compound	case	theory	remark	base-10 logarithm of the per-site net rate in s⁻¹ at 150 °C, assuming no competing reactions	base-10 logarithm of the per-site net rate in s⁻¹ at 250 °C, assuming no competing reactions	base-10 logarithm of the per-site net rate in s⁻¹ at 350 °C, assuming no competing reactions
amorphous HfO<sub>2</sub> surface bearing 6.7 OH groups per nm²	reaction O-H* + Hf(MeCp)2Me2 → O-Hf(MeCp)2Me* + CH4 (Hf(MeCp)2Me2 = dimethylbis(methylcyclopentadienyl)hafnium) at a full inhibitor layer of acetylacetone (enol) (bound by Hacac + OH* → C5H7O2* + H2O; 3.3 per nm²), 1.19 nm² cell, gas at 10 Pa	transition-state theory on ωB97M-V//r²SCAN+rVV10	not checked against measurements; from a constrained structure, not a true saddle; one patch of a glass that a learned potential made; the final products' energy is unknown; with estimated vibrations	-38.0	-31.4	-26.9